Q: What does DFT-PBEsol give for trigonal AgAl$_4$ [P$\bar{3}$m1, No. 164]?
A: The bulk resistivity at room temperature is 6.0 μΩ-cm.

Q: What does DFT-PBEsol give for hexagonal BeSiZr [P$\bar{6}$m2, No. 187]?
A: The bulk resistivity at room temperature is 12.5 μΩ-cm.

Task: estimate the DFT-r2SCAN result for tetragonal CuP$_2$Si [I$\bar{4}$2d, No. 122].
Answer: bulk resistivity at room temperature 42.2 μΩ-cm

Task: estimate the DFT-r2SCAN result for tetragonal Cu$_4$LiPd [P4/mmm, No. 123].
Answer: bulk resistivity at room temperature 4.4 μΩ-cm

Q: What does DFT-PBEsol give for hexagonal BaGeNi$_2$ [P6$_3$/mmc, No. 194]?
A: The bulk resistivity at room temperature is 22.2 μΩ-cm.

Task: estimate the DFT-r2SCAN result for tetragonal BaPb$_3$Pd [I4mm, No. 107].
Answer: bulk resistivity at room temperature 28.8 μΩ-cm

Task: estimate the DFT-PBEsol result for hexagonal TaH$_2$ (tantalum dihydride) [P6$_3$mc, No. 186].
Answer: bulk resistivity at room temperature 14.4 μΩ-cm

Q: What does DFT-r2SCAN give for cubic IrPRh [F$\bar{4}$3m, No. 216]?
A: The bulk resistivity at room temperature is 3.7 μΩ-cm.

Task: estimate the DFT-r2SCAN result for tetragonal Os$_2$Si$_2$Y [I4/mmm, No. 139].
Answer: bulk resistivity at room temperature 17.8 μΩ-cm

Q: What does DFT-PBEsol give for hexagonal AgNbS$_2$ [P6$_3$/mmc, No. 194]?
A: The bulk resistivity at room temperature is 172.3 μΩ-cm.

Q: What does DFT-PBEsol give for hexagonal CaNi$_2$P$_2$Sr [P6$_3$/mmc, No. 194]?
A: The bulk resistivity at room temperature is 17.7 μΩ-cm.

Task: estimate the DFT-PBEsol result for tetragonal AuHf [P4/nmm, No. 129].
Answer: bulk resistivity at room temperature 15.3 μΩ-cm

Q: What does DFT-r2SCAN give for tetragonal CaH$_2$Pt [P4/mmm, No. 123]?
A: The bulk resistivity at room temperature is 8.2 μΩ-cm.

Task: estimate the DFT-PBEsol result for Pd5HgSe [P4/mmm].
Answer: bulk resistivity at room temperature 21.6 μΩ-cm

Task: estimate the DFT-r2SCAN result for AuCu3-type MgPd$_3$.
Answer: bulk resistivity at room temperature 8.1 μΩ-cm

Q: What does DFT-r2SCAN give for hexagonal B$_4$NbV [P6/mmm, No. 191]?
A: The bulk resistivity at room temperature is 10.5 μΩ-cm.

Q: What does DFT-r2SCAN give for tetragonal H$_2$KPd [P4/mmm, No. 123]?
A: The bulk resistivity at room temperature is 4.2 μΩ-cm.

Q: What does DFT-PBEsol give for cubic RuTa$_2$W [Fm$\bar{3}$m, No. 225]?
A: The bulk resistivity at room temperature is 8.7 μΩ-cm.

Task: estimate the DFT-PBEsol result for hexagonal AuPt [P6$_3$/mmc, No. 194].
Answer: bulk resistivity at room temperature 5.7 μΩ-cm
As measured, Au0.5Pt0.5 (alloy) has a resistivity of 43.5 μΩ cm (quenched single-phase solid solution, approximate maximum near 50% Au).

Task: estimate the DFT-r2SCAN result for trigonal Cu$_2$P$_2$Zr [P$\bar{3}$m1, No. 164].
Answer: bulk resistivity at room temperature 22.7 μΩ-cm

Task: estimate the DFT-PBEsol result for hexagonal CdNZr$_2$ [P6$_3$/mmc, No. 194].
Answer: bulk resistivity at room temperature 22.8 μΩ-cm